Simulation summary

B₂H₆ on clean Cu₂O(111), not dissociated, surface concentration 0.81E14 cm-2
functional: RPBE-D3//r2SCAN+rVV10
remark: not checked against measurements; at best metastable, as a reacted form is lower in r2SCAN+rVV10
ΔE_ads (negative means binding): -0.85 eV

H₂O adsorbed on Br-precovered Mo(321) with 6.3 Br atoms per nm², slab area 1.11 × 10⁻¹⁴ cm² per cell
functional: optB88-vdW//rev-vdW-DF2
remark: the same calculation in rev-vdW-DF2 missed its lab check on clean surfaces
binding energy to the surface (negative if bound): -0.61 eV
adsorption energy difference from the bare surface (positive if weaker): 0.24 eV

W(CO)₆ adsorbed on OH/H₂O-terminated GaN(0001), 3 OH and 1 H₂O per 4 top Ga atoms, not dissociated, surface concentration 0.95E14 cm-2
functional: r2SCAN+rVV10
remark: not checked against measurements; the slab has an unscreened polarization field; the surface is metastable, as it has a lower form
ΔE_ads (negative means binding): -0.44 eV

chd adsorbed on Rh(111) precovered with 1.3 hfac per nm², 1.57 nm² cell, chd: 1,3-cyclohexadiene, hfac: hexafluoroacetylacetonate
functional: r2SCAN+rVV10//rev-vdW-DF2
remark: the same calculation in rev-vdW-DF2 missed its lab check on clean surfaces; the slab's lower magnetic state isn't used
binding energy to the surface (negative if bound): -3.03 eV

AlI₃ adsorbed on Al/Ni-terminated NiAl(110) precovered with 3.0 (EtCp) per nm², slab area 1.64 × 10⁻¹⁴ cm² per cell
functional: r2SCAN+rVV10//rev-vdW-DF2
remark: the same calculation in rev-vdW-DF2 missed its lab check on clean surfaces; an adsorbed state may be short-lived; it may split as it lands
binding energy to the surface (negative if bound): -1.69 eV

SiMe3Cl adsorbed on bare zinc-blende ZnS(110), not dissociated, surface concentration 0.82E14 cm-2
functional: rev-vdW-DF2//r2SCAN+rVV10
remark: the same calculation in r2SCAN+rVV10 missed its lab check
ΔE_ads (negative means binding): -0.57 eV

Ru(CO)4 adsorbed on Ru/Si-terminated CsCl-type RuSi(110) precovered with 16.5 Ru per nm², slab area 0.97 × 10⁻¹⁴ cm² per cell
functional: r2SCAN+rVV10//rev-vdW-DF2
remark: the same calculation in rev-vdW-DF2 missed its lab check on clean surfaces; the program warned about an electronic state; an adsorbed state may be short-lived; it may split as it lands
binding energy to the surface (negative if bound): -6.30 eV

SiH3CH3 adsorbed on Si-terminated tetragonal MoSi2(112) precovered with 1.8 C6H6 per nm², 1.65 nm² cell
functional: rev-vdW-DF2
remark: this method missed its lab check on clean surfaces
binding energy to the surface (negative if bound): -0.42 eV

CH₃ surface species on the silicon termination of C54-TiSi₂(111) with CH₃CH(CH₃)O preadsorbed at an areal density of 4.4 nm⁻², slab area 1.36 × 10⁻¹⁴ cm² per cell
functional: r2SCAN+rVV10//rev-vdW-DF2
remark: the same calculation in rev-vdW-DF2 missed its lab check on clean surfaces; the surface itself rearranges; the layer rearranges into a higher form than its reference, and a lower one may exist; an adsorbed state may be short-lived; the layer has a lower arrangement that the search missed; the search may have missed a lower arrangement of the layer
binding energy to the surface (negative if bound): -1.75 eV
adsorption energy difference from the bare surface (positive if weaker): 0.33 eV

CF₂ on clean RuO₂(110), not dissociated, surface concentration 0.85E14 cm-2
functional: r2SCAN+rVV10
remark: this method missed its lab check; the slab's magnetism is unchecked; the slab's magnetism is probably much exaggerated
ΔE_ads (negative means binding): -2.96 eV

adsorbed AlI₃ on the Al-terminated (110) surface of Al₃Ti at a preadsorbed Al coverage of 17.1 atoms nm⁻², slab area 1.4 × 10⁻¹⁴ cm² per cell
functional: RPBE//rev-vdW-DF2
remark: the same calculation in rev-vdW-DF2 missed its lab check on clean surfaces; the surface itself rearranges
binding energy to the surface (negative if bound): -0.55 eV

MeOH adsorbed on bare diamond(100), with symmetric dimers (2×1), not dissociated, surface concentration 0.99E14 cm-2
functional: r2SCAN+rVV10
remark: this method missed its lab check; a lower magnetic state wasn't used; at best metastable, as a reacted form is lower in r2SCAN+rVV10
ΔE_ads (negative means binding): -0.39 eV

Si₂H₆ adsorbed on the F-precovered (16.9 nm⁻²), Si-terminated (112) surface of tetragonal WSi₂, slab area 1.24 × 10⁻¹⁴ cm² per cell
functional: RPBE//rev-vdW-DF2
remark: the same calculation in rev-vdW-DF2 missed its lab check on clean surfaces; the surface itself rearranges; the layer rearranges into a lower form than its reference; the layer has a lower arrangement that the search missed; may include a further rebuilding of the surface
binding energy to the surface (negative if bound): 0.19 eV
adsorption energy difference from the bare surface (positive if weaker): -0.02 eV

Cl2 adsorbed on α-cristobalite SiO2(101) with 4.9 F per nm², coverage 0.61 per nm², intact
functional: RPBE-D3//r2SCAN+rVV10
remark: not checked against measurements
ΔE_ads (negative means binding): -0.22 eV

TaCl5 adsorbed on fluorinated rutile TiO2(110), with 5.2 terminal F and 5.2 bridging F per nm², coverage 0.87 per nm², intact
functional: ωB97M-V//r2SCAN+rVV10
remark: not checked against measurements; depends on the slab's thickness; the surface is metastable, as it has a lower form
ΔE_ads (negative means binding): -0.77 eV

TaBr5 adsorbed on Al-terminated Al3Ta(110) precovered with 17.9 Ta per nm², 1.4 nm² cell
functional: r2SCAN+rVV10//rev-vdW-DF2
remark: the same calculation in rev-vdW-DF2 missed its lab check on clean surfaces; an adsorbed state may be short-lived; it may split as it lands
binding energy to the surface (negative if bound): -8.13 eV
adsorption energy difference from the bare surface (positive if weaker): -5.49 eV